{"formula": "single Mo-for-Si substitution 3.0 Å under the mixed Co–Si termination of CoSi(100)", "xc": "r2SCAN+rVV10 on rescaled rev-vdW-DF2 geometries", "remark": "the same calculation in rev-vdW-DF2 missed its lab check on pure metals; the slab may have a lower magnetic state; the clean slab may be magnetic", "substitution energy E_sub (Mo on the Si site, elemental solid reference states) [eV]": 2.25}
{"formula": "one Ti-for-Si substitution 0.6 Å deep in C54-type TiSi2(111) with Si termination", "case": "indexed with a < b < c", "xc": "RPBE on rescaled rev-vdW-DF2 geometries", "remark": "the same calculation in rev-vdW-DF2 missed its lab check on pure metals; the clean surface is partly reconstructed", "substitution energy E_sub (Ti on the Si site, elemental solid reference states) [eV]": 1.30, "solute segregation energy (zero at the corresponding site 4.4 Å deep, negative where this site is more stable) [eV]": 0.51}
{"formula": "Sb-doped Ir(111) (one substitutional dopant, site 4.4 Å below the surface)", "xc": "r2SCAN+rVV10 on rescaled rev-vdW-DF2 geometries", "remark": "the same calculation in rev-vdW-DF2 missed its lab check on pure metals", "E_form(Sb_Ir) with respect to SbH3(g) − 3/2 H2(g) and solid Ir [eV]": -0.16}
{"formula": "single As_Al defect 2.8 Å beneath the Al-terminated RuAl(100) surface", "xc": "RPBE on rescaled rev-vdW-DF2 geometries", "remark": "the same calculation in rev-vdW-DF2 missed its lab check on pure metals", "E_form(As_Al) with respect to AsH3(g) − 3/2 H2(g) and solid Al [eV]": 0.61, "solute segregation energy (zero at the corresponding site 5.8 Å deep, negative where this site is more stable) [eV]": 0.30}
{"formula": "Pt-doped Pd(100) (one substitutional dopant, site 1.9 Å below the surface)", "xc": "rev-vdW-DF2", "remark": "this method missed its lab check on pure metals", "substitution energy E_sub (Pt on the Pd site, elemental solid reference states) [eV]": -0.08, "solute segregation energy (zero at the corresponding site 3.9 Å deep, negative where this site is more stable) [eV]": 0.02}
{"formula": "TaSi2(10-12) slab with one Sn atom substituted at the Ta site 1.2 Å below its Si-terminated surface", "case": "tin relaxes away from the ideal site", "xc": "r2SCAN+rVV10 on rescaled rev-vdW-DF2 geometries", "remark": "the same calculation in rev-vdW-DF2 missed its lab check on pure metals", "substitutional energy of Sn at the Ta site (reference states: crystalline α-Sn and Ta) [eV]": 1.91}
{"formula": "substitutional As at the Si site 3.4 Å below the Si/Ti-terminated TiSi(210) surface", "case": "axes b < c < a", "xc": "RPBE on rescaled rev-vdW-DF2 geometries", "remark": "the same calculation in rev-vdW-DF2 missed its lab check on pure metals", "E_form(As_Si) with respect to AsH3(g) − 3/2 H2(g) and solid Si [eV]": -0.01, "solute segregation energy (zero at the corresponding site 5.0 Å deep, negative where this site is more stable) [eV]": 0.00}
{"formula": "Al substituting for Ti in amorphous Ti42Si8N50", "case": "arithmetic mean over sites", "xc": "PBEsol on r2SCAN geometries", "remark": "not checked against measurements; a learned potential made the glass", "E_sub (vs. bulk Al and bulk Ti) [eV]": 1.25}
{"formula": "F-doped Pt(111) (one substitutional dopant, site 4.6 Å below the surface)", "xc": "RPBE on rescaled rev-vdW-DF2 geometries", "remark": "the same calculation in rev-vdW-DF2 missed its lab check on pure metals", "energy to replace one platinum atom with fluorine, referred to gaseous HF less half a molecule of H2 and to solid platinum [eV]": 3.25}
{"formula": "S in place of one Mo atom 4.0 Å below the stepped Mo(321) surface", "xc": "BEEF-vdW on rescaled rev-vdW-DF2 geometries", "remark": "the same calculation in rev-vdW-DF2 missed its lab check on pure metals", "ΔE for host + H2S(g) → host with S replacing one Mo + H2(g) + Mo(s) [eV]": 1.49}
{"formula": "hexagonal MoSi2(10-11) surface (Si-terminated) containing one Al-on-Mo point defect at a depth of 1.2 Å", "case": "aluminum relaxes away from the ideal site", "xc": "r2SCAN+rVV10 on rescaled rev-vdW-DF2 geometries", "remark": "the same calculation in rev-vdW-DF2 missed its lab check on pure metals", "substitution energy E_sub (Al on the Mo site, elemental solid reference states) [eV]": 1.73, "solute segregation energy (zero at the corresponding site 4.6 Å deep, negative where this site is more stable) [eV]": -1.37}
{"formula": "substitutional B at the Ni site 1.7 Å below the Ni/Si-terminated NiSi(111) surface", "case": "lattice parameters b < a < c, B moves off the lattice site on relaxation", "xc": "BEEF-vdW on rescaled rev-vdW-DF2 geometries", "remark": "the same calculation in rev-vdW-DF2 missed its lab check on pure metals", "reaction energy for substituting B for Ni, consuming BH3(g) and releasing 3/2 H2(g) and ferromagnetic Ni(s) [eV]": 0.80, "solute segregation energy (zero at the corresponding site 4.0 Å deep, negative where this site is more stable) [eV]": -0.86}